Simulation summary

Q: What does DFT-PBEsol give for NiPdLa<sub>2</sub>Sb<sub>2</sub> (P-6m2) (remark: without LO-TO splitting)?
A: The highest-frequency Γ mode without LO–TO splitting is 214 cm^-1.

Q: What does DFT-PBEsol give for MgBa (Pmma)?
A: The calculated band gap is 0.00 eV.

Q: What does DFT-HSE06 give for CaHfPt2Sn (I-4m2) (remark: without LO-TO splitting)?
A: The highest-frequency Γ mode without LO–TO splitting is 188 cm^-1.

Task: estimate the DFT-r2SCAN result for Mg<sub>3</sub>Ba<sub>3</sub>AsP<sub>2</sub>H<sub>3</sub> (R3).
Answer: lowest zone-center optical phonon frequency (negative if imaginary) 69.49 cm^-1, orientationally averaged electronic relative permittivity ε<sub>r</sub>,∞ 6.912, directionally averaged long-wavelength refractive index 2.629 and n<sub>e</sub> − n<sub>o</sub> -0.062

Task: estimate the DFT-r2SCAN result for Sr2Au3Sn (R-3m).
Answer: phonon-limited basal-plane resistivity at 300 K 28.01 micro-ohm cm, ρ<sub>ph</sub>(300 K) along c 17.13 micro-ohm cm, e-ph coupling constant 0.537 and electronic mean free path at T = 300 K 6.805 nm

Task: estimate the MACE-MPA-0 (machine-learned potential) result for Hf<sub>2</sub>OSe (R3m).
Answer: mean atomic volume 15.4 Å3/atom

Task: estimate the AM05 result for GaFe<sub>3</sub>Si<sub>2</sub> (P6/mmm).
Answer: net magnetization 0.00 μ_B/atom

Task: estimate the DFT-HSE06 result for La2IrGaSb (P4/mmm) (remark: doubtful: it includes the strain energy of another functional's geometry).
Answer: E<sub>f</sub> -0.94 eV atom⁻¹

Task: estimate the PET-OMat-S (machine-learned potential) result for SnCdAg<sub>2</sub>S<sub>4</sub> (Pm).
Answer: mean atomic volume 25.6 Å3/atom

Q: What does PET-MAD-S 1.6 (machine-learned potential) give for SnRbAs (P3m1)?
A: The C<sub>44</sub> is 17.21 GPa, the VRH Poisson's ratio is 0.254, the longitudinal sound velocity v<sub>l</sub> (polycrystalline) is 3.263 km s⁻¹, the aggregate shear-wave velocity V<sub>S</sub> is 1.873 km s⁻¹ and the θ<sub>D</sub> from the mean sound velocity is 192.2 K.

Q: What does PET-MAD-S 1.6 (machine-learned potential) give for divanadium trisulfide (R-3c) (at 4 GPa) (remark: without LO-TO splitting)?
A: The highest-frequency Γ mode without LO–TO splitting is 454 cm^-1.

Q: What does DFT (LDA) give for magnesium silicon nitride (R-3m) (remark: doubtful: it includes the strain energy of another functional's geometry)?
A: The E<sub>f</sub> is -0.40 eV atom⁻¹.

Task: estimate the DFT-HSE06 result for TaZr<sub>3</sub>N (Pm-3m) (on the lattice of Ti3TaN).
Answer: calculated band gap 0.00 eV

Task: estimate the HISS result for MgCuInTeS2 (Cm).
Answer: mean atomic volume 24.6 Å3/atom

Q: What does DFT-PBEsol give for Mg2NiSi (P63/mmc)?
A: The electronic DOS in a window of about ±0.2 eV centered on the Fermi energy is 0.343 states/eV per atom, the G<sub>VRH</sub> is 58.62 GPa, the Young's modulus (Voigt–Reuss–Hill average) is 142.8 GPa, the C<sub>11</sub> is 205.3 GPa, the C<sub>12</sub> is 77.25 GPa and the C<sub>13</sub> is 39.31 GPa.

Task: estimate the DFT-r2SCAN result for Sn5Ge3Si2 (R3m).
Answer: E<sub>f</sub> 0.16 eV atom⁻¹